Computed values

4H-SiC in P63mc, (10-10) surface, 8.0 Å film, hydrogen-capped by PW91 => CBM depth below vacuum 2.30 eV
hcp La(0001) surface in #194, thickness t = 12.1 Å by PBE+D3(BJ) (remark: doubtful: it includes the strain energy of another functional's geometry) => E<sub>surf</sub> 0.93 J m⁻²
LaAuSb2 in P4/nmm, Y substituting for La, 25% Y by LDA => density of electronic states g(E) within roughly 0.4 eV on either side of the Fermi level 0.293 states/eV per atom
ScAlN<sub>2</sub>(11-20) surface in #166, thickness t = 6.1 Å by PBE => calculated bandgap energy 1.33 eV
InGa<sub>3</sub>TeSe<sub>3</sub> in #156, P<sub>Te</sub>, ε<sub>biaxial</sub> = -0.75%, strain plane (0001) in the ordered-cell basis, doping level 1/4 by SevenNet-l3i5+D3(BJ) (machine-learned potential) => ΔE<sub>sub</sub> 0.40 eV
GeSb2Te4, sheet by MS2 => ionisation energy 4.84 eV
NiZrP<sub>2</sub>(100) surface in #129, thickness t = 7.2 Å by PBE => vacuum work function 4.54 eV
Mg<sub>2</sub>Zn<sub>3</sub>O<sub>5</sub> in #166, Cu<sub>Zn</sub> (site 1 of 2), 16.7% Cu-doped by r2SCAN => net magnetic moment of the simulation cell (spin only) 1 Bohr magnetons, maximum spin magnetic moment on a single atom 0.649 Bohr magnetons
CrMnAlSb in #4 by PBEsol (remark: doubtful: it includes the strain energy of another functional's geometry) => ΔH<sub>f</sub> 0.10 eV/atom
CoNiGe2 in Pmc21, (010) surface, 5.9 Å film by PBEsol => density of electronic states g(E) within roughly 0.2 eV on either side of the Fermi level 0.468 states/eV per atom
WSeTe in #186, isolated sheet, 3 monolayers by rVV10 (remark: doubtful) => CBM depth below vacuum 3.43 eV
Ti<sub>2</sub>Co<sub>3</sub>Al<sub>3</sub>(11-20) surface in #160, thickness t = 5.5 Å by r2SCAN (remark: doubtful) => density of electronic states g(E) within roughly 0.2 eV on either side of the Fermi level 0.671 states/eV per atom, spin polarization around the Fermi energy -27.52 %, maximum spin magnetic moment on a single atom 2.067 Bohr magnetons
ZrSn<sub>2</sub>S<sub>6</sub> in #12 by HSE06@PBE => calculated direct gap E<sub>g</sub>,dir 1.893 eV
LaGeSi in I-4m2 by PBE => atomic volume 23.1 A^3/atom
α-Sr3P2O8 in R-3m, neutral Sr vacancy (6-fold site), 52-atom cell, from the pure elements by LAK (remark: doubtful: it includes the strain energy of another functional's geometry) => formation energy E<sub>f</sub> 11.51 eV
NbVC<sub>2</sub> in #166, Vac<sub>V</sub> (q = 0), relative to the pure elements, supercell of 28 atoms by PET-MAD-S 1.6 (machine-learned potential) => formation energy E<sub>f</sub> 4.52 eV
Hf<sub>2</sub>ZrAl in #25, Ta<sub>Hf</sub> (next to 4 Al, 6 Hf and 2 Zr), 1 out of 16 by PW91 => density of electronic states g(E) within roughly 0.4 eV on either side of the Fermi level 0.919 states/eV per atom
Bi<sub>2</sub>TeI in #166, As<sub>Te</sub>, 1 out of 8 by r2SCAN+D3(BJ) (remark: doubtful) => ΔE<sub>sub</sub> 0.63 eV
thortveitite-type Y<sub>2</sub>Si<sub>2</sub>O<sub>7</sub>, O<sub>i</sub> (q = 0), supercell size: 33 atoms by revPBE => calculated largest energy gap near the Fermi level 4.239 eV, calculated occupied-unoccupied gap 4.239 eV
Si<sub>2</sub>CGe(11-20) surface in #160, thickness t = 3.4 Å by r2SCAN => ionisation energy 5.01 eV
SnPtSSe<sub>3</sub> in #156, As<sub>Se</sub> (site 1 of 3), 1 out of 12 by LDA (remark: doubtful: it includes the strain energy of another functional's geometry) => ΔE<sub>sub</sub> 0.38 eV
MgZnO<sub>2</sub> in #12 by PBE => lattice parameter a 10.07 Å, lattice constant b 3.038 Å, length of lattice vector c 5.249 Å, mass density 5.108 g/cm³, average nearest-neighbor distance ⟨d<sub>NN</sub>⟩ 2.134 Å, β angle of the conventional unit cell 100.0 °
WO<sub>3</sub> in #63 by HSE06 => calculated largest energy gap near the Fermi level 2.795 eV, calculated occupied-unoccupied gap 2.795 eV [experimental value: WO3 (P21/c): band gap 2.7 eV (indirect)]
InGaSb2 in P3m1, (11-20) surface, 9.1 Å film by PBE => CBM depth below vacuum 3.83 eV
β-Si<sub>3</sub>N<sub>4</sub>(0001) surface, thickness t = 7.3 Å by PBE => CBM depth below vacuum 3.95 eV [experimental value: Si3N4 (amorphous): electron affinity 2 eV]
InGa<sub>4</sub>AsP<sub>4</sub> in #82 by PET-OMat-S+D3(BJ) (machine-learned potential) => atomic volume 21.7 A^3/atom
CuAu-ordered InAlAs2 in P-4m2, neutral As interstitial, 32-atom cell by PBEsol (remark: doubtful: the moment doesn't fit the electron count, so bands are partly filled on this k-mesh) => net magnetic moment of the simulation cell (spin only) 0.796 Bohr magnetons, maximum spin magnetic moment on a single atom 0.205 Bohr magnetons
NaBeAs(11-20) surface in #194, thickness t = 5.7 Å by SCAN => ionisation energy 4.66 eV
AlBSb<sub>2</sub> in #160, Ga<sub>Al</sub>, 1 out of 7 by PBEsol => ΔE<sub>sub</sub> -0.15 eV
W<sub>2</sub>Mo<sub>2</sub>S<sub>7</sub>Se in #6 by PET-OMAD-S+D3(BJ) (machine-learned potential) => atomic volume 16.6 A^3/atom
TiNbAlC in #164, C<sub>Al</sub> (q = 0), relative to the pure elements, supercell of 32 atoms by PBE => formation energy E<sub>f</sub> 3.64 eV
L12 Ni<sub>3</sub>Pt by PBEsol => incompressibility 238 GPa